First-principles data

crystal	symmetry	case	functional	remark	result
PdAuGe2	#11	-	DFT (r2SCAN)	-	formation enthalpy -0.1 eV per atom
NaRe2O2F6	#12	-	DFT (r2SCAN)	-	Fermi-level density of states g(EF) in the presence of SOC 0.23 per eV per atom
Li2HfBr6	P-31m	-	r2SCAN+rVV10	-	electron eff. mass (ab plane) 2.3 m_0; electron mass parallel to the c-axis 10 m_0
MgFeGa4	#51	-	DFT (r2SCAN)	-	volume per atom 16 Å^3/atom
Pr3Mn2Sb3O14	#166	Sb-121 Moessbauer spectrometry	DFT (r2SCAN)	-	isomer shift at Sb nuclei (InSb standard) 7.86 mm/s; e²qQ for Sb 6.76 mm/s; antimony electric field gradient (Vzz) -15.4 ×10²¹ V/m²; antimony electric field gradient (EFG) asymmetry parameter 0.03
ZrFeP	P4/nmm	-	DFT (r2SCAN)	-	reflectance (λ = 450 nm) 50 %; reflectance (λ = 550 nm) 50 %; reflectance (λ = 633 nm) 56 %; reflectance (λ = 650 nm) 57 %
LiPmS2	#166	-	r2SCAN shifted to the HSE06 gap	-	zero-frequency electronic refractive index 2.35; optical dielectric constant 5.50; RI at 589 nm 2.48; double refraction at long wavelengths 0.099; Δn(589 nm) 0.118; Abbe no. 13
InPuBr4	#15	-	r2SCAN+rVV10	-	electron effective mass along a direction 2° from [001] 8.9 m_0
BaLaPdSe3	Cmcm	-	r2SCAN+rVV10	-	ρλ product along the least favorable axis 69.1 ×10⁻¹⁶ Ω m²
Pd8Si2Te	#12	-	DFT (r2SCAN)	-	average QTAIM charge of Pd -0.27 e; average QTAIM charge of Si 0.95 e; average QTAIM charge of Te 0.23 e
Sr4Mn2O7	#14	-	r2SCAN+U	-	manganese 3d occupation number per atom 5.0; occupied Mn 3d band center relative to the valence band maximum -3.32 eV; oxygen 2p occupation number per atom 5.2; occupied O 2p band center relative to the valence band maximum -2.24 eV
Pt2Sn5	#166	-	DFT (r2SCAN)	-	⟨V_Bader⟩(Pt) 24.6 Å³; ⟨V_Bader⟩(Sn) 23.4 Å³
Cd[B(OH)4]2·2H2O	#13	-	r2SCAN+rVV10	-	oxygen 2p occupation number per atom 5.0; occupied O 2p band center relative to the valence band maximum -2.96 eV
La4MnSi3O13	P63	-	hybrid DFT (HSE06)	-	computed band gap Eg 5.5 eV
Sc2VInC	#123	-	DFT (r2SCAN)	-	⟨V_Bader⟩(Sc) 11.2 Å³; ⟨V_Bader⟩(V) 14.5 Å³; ⟨V_Bader⟩(In) 32.6 Å³; ⟨V_Bader⟩(C) 15.9 Å³
C4H6FO6Tb	#12	-	r2SCAN+rVV10	4f levels left out	E_hull 132 meV/atom; ρ_calc 3.21 g/cc